DFT results

Crystal	Space group	Case	Theory	Remark	Surface binding energy per adsorbed H atom with respect to ½ H2 (negative if favourable, not ZPE-corrected) [eV]
tetragonal copper dialuminide	I4/mcm	unsupported 1.1-nm-thick nanosheet with (100) faces, made, atomic layers: 11, termination: Al on both faces, as-cut spacing to next Al layer: 1.09 Å, adsorbate: ordered H on top face, coverage: 3.5 atoms/nm²	r2SCAN	not checked against measurements; partly reconstructed from the ideal cut	-0.25
cubic elemental rhodium	Fm-3m	unsupported 1.21-nm-thick nanosheet with (110) faces, made, slab of 9 atomic layers, ordered H adlayer (9.8 atoms/nm²) on the top surface	PBEsol on rescaled r2SCAN geometries	not checked against measurements	-0.68